DFT results

| compound | space group | case | method | remark | surface energy per unit area [J/m²] |
|---|---|---|---|---|---|
| (101)-oriented BF₄In surface | Pnma | - | r2SCAN+rVV10 | perhaps lowered by a distortion | 0.1 |
| gallium aluminum antimonide Ga₃AlSb₄ | I4̄2m | (211) slab | r²SCAN | - | 0.6 |
| Tm-In compound Tm₁₃In₂ | P1̄ | (12̄1) slab | r²SCAN | - | 1.1 |
| sinoite (N₂OSi₂) | - | (110) slab | r²SCAN | - | 2.0 |
| calcium manganese nitride Ca₈Mn₃N₈ | C2/m | (111̄) slab | r²SCAN | - | 0.9 |
| AgHg2InSe4 | I-42m | (001) surface | r²SCAN | - | 0.1 |
| α-quartz BeF2 | P3121 | (11-21) surface | r2SCAN+rVV10 | - | 1.0 |
| Sr5Ge2N6 | C2/c | (11-1) surface | r²SCAN | - | 0.9 |